PBEsol run on polar o-HfO2 co-doped on the cation sublattice with Y (12.5%) and W (6.25%), fully relaxed, one Hf26Y4W2O64 SQS, uniform shift-across (SA) switching path through Pbcm, O passing through the cation planes (remark: not checked against measurements) finished: switching barrier = 172.5 meV per formula unit, energy of the reversed state relative to the start, with the dopants left in place = 1.5 meV per formula unit, spontaneous polarization (half the charge switched along c) = 70.6 μC/cm²
LDA run on h-BN-like ZnS with 33.3% Ca substitution on the cation sublattice, layers constrained to be planar, fully relaxed Zn32Ca16S48 supercell, one special quasi-random structure (remark: not checked against measurements) finished: lattice constant a = 4.162 Å, lattice constant c = 5.505 Å
r²SCAN run on amorphous In-Ga-O with In:Ga = 1:5, Ga atom (bonded to 4 O; to 5 O without the defect; 2.49 Å from the defect) at an O vacancy (charge +2; the missing O was bonded to 3 Ga; nearest metals Ga at 2.1 Å, Ga at 2.5 Å, Ga at 2.8 Å, Ga at 3.1 Å and Ga at 3.2 Å) (remark: such values missed their lab check; a learned potential made the glass) finished: quadrupole coupling C_Q of ⁷¹Ga = 16.8 MHz, field-gradient asymmetry η = 0.33
DD-PBE0 on HSE06 geometries run on monoclinic ZrO2 (P21/c), Pd on Zr's site, charge -3, spin 1/2, about C1 symmetry, nucleus: Zr with 7 O at 1.96 to 2.31 Å, 3.69 Å from the atom with the most spin (remark: hardly checked against measurements for such a metal; the isotropic part is numerically unsure by about 3 MHz; the isotropic part lacks core polarization) finished: isotropic ⁹¹Zr hyperfine coupling a = -2.20 MHz
rev-vdW-DF2 with spin-orbit coupling run on 6-layer MoS2 film, AbA–CaC–BcB–CaC–AbA–BcB stacked from the bottom, atomic planes listed from the bottom, A/B/C for anions and a/b/c for cations (remark: not checked against measurements) finished: share of the conduction band minimum on layer 5 from the bottom = 8 %, share of the conduction band minimum on layer 6 from the bottom = 1 %
RPBE run on a single Zr adatom at a B step (with a triangular microfacet) of Cu(111) (remark: the same calculation in r2SCAN+rVV10 missed its lab check on barriers; the adatom is metastable, as it's lower once it enters or rearranges the surface) finished: hopping barrier on the upper terrace = 0.029 eV, hopping barrier along the step's foot = 0.178 eV, barrier for descending the step by a hop, from its upper edge = 0.979 eV, Ehrlich-Schwoebel barrier by a hop (descent saddle less terrace saddle) = 0.951 eV, barrier for descending the step by exchange, from its upper edge = 0.025 eV, Ehrlich-Schwoebel barrier by exchange (descent saddle less terrace saddle) = -0.004 eV
binary-encounter-Bethe (BEB) theory on G0W0 levels//ωB97X-D3(BJ) run on gaseous IF5, name: iodine pentafluoride (remark: not checked against measurements) finished: total electron-impact ionization cross section at 200 eV = 8.72 Å², total electron-impact ionization cross section at 500 eV = 5.77 Å², total electron-impact ionization cross section at 1000 eV = 3.67 Å²
LAK on r²SCAN geometries run on amorphous Ga-Zn oxide (Ga:Zn = 2:1), O atom (bonded to 3 Ga at 1.80 to 2.00 Å), defect-free, quenched sample 5 (remark: such values missed their lab check; a learned potential made the glass) finished: quadrupole coupling C_Q of ¹⁷O = 4.71 MHz
r²SCAN run on rutile tin dioxide (P4_2/mnm, tetragonal), Bi(Sn), most stable geometry for each charge state (remark: not checked against measurements) finished: transition level above valence band (+1/0) = 1.48 eV, pressure coefficient of the transition level's height above the valence band (+1/0) = 38 meV/GPa, pressure coefficient of the transition level's depth below the conduction band (+1/0) = 16 meV/GPa
rev-vdW-DF2//r²SCAN+rVV10 run on In0.5Ga0.5As(110) surface carrying 16.5 adsorbed chlorine atoms per nm², with no adsorbates beforehand, removal of one surface atom as InCl3(g), A = 1.46 nm² per surface cell (remark: not checked against measurements; a rebuilt layer, which a real surface needn't reach; an upper bound; the alloy is an ordered stand-in) finished: removal energy (at the easiest site found, with any ligands taken from the surface) = 1.42 eV
r²SCAN ΔSCF on r²SCAN+rVV10 geometries run on HfO2(001) (monoclinic, clean surface), F atom (bonded to Mo; F-Mo 1.84 Å) of intact adsorbed MoF6, adsorption density 0.95 nm⁻² (remark: not checked against measurements; the surface is metastable, as it has a lower form; partly dissociated, with a bond stretched by over 18%; at best metastable, as a reacted form is lower; a bond of the surface opens) finished: initial-state part of the F 1s shift (relative to F bonded to Mo in gaseous MoF6) = -1.07 eV
HSE06+rVV10 on r²SCAN+rVV10 geometries run on one Re atom on free-standing monolayer 1T-SnS2 with one S vacancy in the upper face (remark: the same calculation in r2SCAN+rVV10 missed its lab check) finished: energy relative to the free atom (at the transition state for passing through) = -3.96 eV, energy relative to an adatom on the pristine sheet (at the transition state for passing through) = 0.06 eV
ωB97X-D3(BJ) run on gaseous La(SiMe3)Cl2⁺, doublet, cation of: dichloro(trimethylsilyl)lanthanum finished: zero-point energy = 3.087 eV
PBEsol on HSE06 geometries run on amorphous Al2O3 on amorphous InGa3Zn2O8, O vacancy with added N (charge -1; 5.4 Å into the amorphous Al2O3 from the interface; nearest its centre are N at 0.0 Å, Al at 1.8 Å and Al at 2.0 Å) in a stack (remark: atoms' shifts narrowly missed their lab check; one small model of the interface; includes a wider rearrangement of the stack) finished: initial-state Al 2p binding-energy shift caused by the defect (one atom 1.8 Å from the defect's centre) = -0.33 eV, initial-state Al 2p binding-energy shift caused by the defect (mean over 2 atoms 2.0 Å from the defect's centre, the lower in value of 2 sorts there) = -0.49 eV, initial-state Al 2p binding-energy shift caused by the defect (one atom 2.0 Å from the defect's centre, the higher in value of 2 sorts there) = -0.40 eV, initial-state Al 2p binding-energy shift caused by the defect (one atom 2.2 Å from the defect's centre) = -0.18 eV, initial-state O 1s binding-energy shift caused by the defect (one atom 2.6 Å from the defect's centre, the lower in value of 2 sorts there) = -0.30 eV, initial-state O 1s binding-energy shift caused by the defect (one atom 2.6 Å from the defect's centre, the higher in value of 2 sorts there) = 0.08 eV
optB88-vdW//rev-vdW-DF2 run on Ir(acac)(CO)2* → Ir(CO)2* + acac* on Ir(211) with 7.7 NH nm⁻² preadsorbed, 1.82 nm² cell, acac: acetylacetonate (remark: the same calculation in rev-vdW-DF2 missed its lab check on clean surfaces' barriers; it may split as it lands) finished: activation barrier from the adsorbed reactant = 0.28 eV
PBEsol on r²SCAN geometries run on Pt_Ta in a-Ni50Ta50, arithmetic mean over sites (remark: not checked against measurements; a learned potential made the glass; only 2 sites gave a value; sites were chosen for an easy hop of the host's atom) finished: binding energy to a neighbouring Ta vacancy (positive if they attract) = -0.27 eV, barrier to hop into a neighbouring Ta vacancy = 0.63 eV